With MS-B86bl, we obtain for hexagonal ScTiNi (P6̄2m) a D(E) averaged from about 0.2 eV below to about 0.2 eV above EF of 0.679 states/eV per atom. Calculations on the (010) surface of VWGeSi3 (Amm2) (6.8 Å film) with DFT-PBEsol yield a D(E) averaged from about 0.2 eV below to about 0.2 eV above EF of 0.792 states/eV per atom, an electron spin polarization in an energy window around EF of 1.31 % and a largest on-site spin moment of 0.746 Bohr magnetons. With DFT-PBEsol, we obtain for a (111)-oriented surface of cubic Pt₃In₈Ga (Pm3̄m) (film 7.4 angstroms in thickness) a D(E) averaged from about 0.2 eV below to about 0.2 eV above EF of 0.393 states/eV per atom. Calculations on a (110)-oriented surface of C49 TiSi₂ (Cmcm) (film 6.8 angstroms in thickness) with HSE12s (remark: doubtful) yield a D(E) averaged from about 0.2 eV below to about 0.2 eV above EF of 0.361 states/eV per atom. Calculations on a (010)-oriented surface of orthorhombic ScNbP (Pnma) (film 3.5 angstroms in thickness) with DFT-r2SCAN yield a D(E) averaged from about 0.2 eV below to about 0.2 eV above EF of 0.804 states/eV per atom. With DFT-r2SCAN, we obtain for the (110) surface of Rh2CoAl (Fm-3m) (6.3 Å film) a D(E) averaged from about 0.2 eV below to about 0.2 eV above EF of 0.474 states/eV per atom, an electron spin polarization in an energy window around EF of -49.94 % and a largest on-site spin moment of 2.441 Bohr magnetons. With DFT-PBEsol, we obtain for a (100)-oriented surface of monoclinic BaAu₄As₂ (C2/m) (film 12.0 angstroms in thickness) a D(E) averaged from about 0.2 eV below to about 0.2 eV above EF of 0.329 states/eV per atom. Calculations on a (101̄0)-oriented surface of hexagonal Sc₂TiB₆ (P6/mmm) (film 18.5 angstroms in thickness) with DFT-r2SCAN yield a D(E) averaged from about 0.2 eV below to about 0.2 eV above EF of 0.300 states/eV per atom. Calculations on cubic YScAuAg (F4̄3m) with r²SCAN+D3(BJ)-ATM yield a D(E) averaged from about 0.2 eV below to about 0.2 eV above EF of 0.624 states/eV per atom and a mean Fermi speed of 4.687 10⁵ m/s. Calculations on a (100)-oriented surface of tetragonal SrCaSi₄ (I4̄m2) (film 6.5 angstroms in thickness) with DFT-PBEsol yield a D(E) averaged from about 0.2 eV below to about 0.2 eV above EF of 0.458 states/eV per atom. With DFT-HSE06, we obtain for the (11-20) surface of Ti4AuZnC2 (P-6m2) (6.1 Å film) a D(E) averaged from about 0.2 eV below to about 0.2 eV above EF of 0.423 states/eV per atom. With r²SCAN+rVV10, we obtain for the (10-10) surface of CaCu2Si (P63/mmc) (7.0 Å film) (remark: doubtful) a D(E) averaged from about 0.2 eV below to about 0.2 eV above EF of 0.239 states/eV per atom. With DFT-r2SCAN, we obtain for a (001)-cut slab of Au₂Ga₅ (about 10 Å thick, orientation given in the ordered crystal's axes, with copper in place of the outermost gold) (remark: doubtful) a D(E) averaged from about 0.2 eV below to about 0.2 eV above EF of 0.271 states/eV per atom. Calculations on tetragonal HfTiMoNi (P4mm) with DFT-r2SCAN yield a D(E) averaged from about 0.2 eV below to about 0.2 eV above EF of 0.823 states/eV per atom and a mean Fermi speed of 3.542 10⁵ m/s. Calculations on the (110) surface of Ag9Cu (P4/m) (4.5 Å film) with HISS (remark: doubtful: the k-mesh, or the interpolation on it, may be too coarse) yield a D(E) averaged from about 0.2 eV below to about 0.2 eV above EF of 0.197 states/eV per atom. Calculations on a (001)-cut slab of Ra₂AuO₃ (about 13 Å thick, orientation given in the ordered crystal's axes, with strontium in place of the outermost radium) with DFT-HSE06 yield a D(E) averaged from about 0.2 eV below to about 0.2 eV above EF of 0.058 states/eV per atom. Calculations on a (100)-oriented surface of tetragonal TaCo₄Al₃ (I4/mmm) (film 6.1 angstroms in thickness) with DFT-PBEsol yield a D(E) averaged from about 0.2 eV below to about 0.2 eV above EF of 0.676 states/eV per atom and a largest on-site spin moment of 0.000 Bohr magnetons. Calculations on a (101)-oriented surface of tetragonal Sr₃Ca₄ (I4/mmm) (film 9.0 angstroms in thickness) with DFT-HSE06 yield a D(E) averaged from about 0.2 eV below to about 0.2 eV above EF of 1.111 states/eV per atom. Calculations on a (110)-oriented surface of cubic MgPtPdAl (F4̄3m) (film 17.4 angstroms in thickness) with optB88-vdW yield a D(E) averaged from about 0.2 eV below to about 0.2 eV above EF of 0.380 states/eV per atom. Calculations on Hf3CSb (Cmcm) with DFT-PBEsol yield a D(E) averaged from about 0.2 eV below to about 0.2 eV above EF of 0.400 states/eV per atom, a GH of 84.61 GPa, a Hill-averaged Young's modulus of 214.8 GPa, a Poisson's ratio (Hill) of 0.269, a vL (polycrystal) of 4.604 km/s and a transverse acoustic velocity vT in polycrystalline form of 2.587 km/s. Calculations on the (110) surface of VNiGa (I4mm) (15.1 Å film) with vdW-DF3-opt1 yield a D(E) averaged from about 0.2 eV below to about 0.2 eV above EF of 0.856 states/eV per atom. With SOGGA, we obtain for a (110)-oriented surface of quaternary Heusler TiFeCoSn (film 6.3 angstroms in thickness) a D(E) averaged from about 0.2 eV below to about 0.2 eV above EF of 1.099 states/eV per atom, an electron spin polarization in an energy window around EF of -36.17 % and a largest on-site spin moment of 2.297 Bohr magnetons. With DFT (LDA), we obtain for a (110)-oriented surface of orthorhombic Cu₃BiSe₄ (Pmn2₁) (film 10.4 angstroms in thickness) a D(E) averaged from about 0.2 eV below to about 0.2 eV above EF of 0.698 states/eV per atom. With DFT-HSE06, we obtain for a (100)-oriented surface of orthorhombic BaSrGe₃ (Cmcm) (film 9.7 angstroms in thickness) a D(E) averaged from about 0.2 eV below to about 0.2 eV above EF of 0.386 states/eV per atom.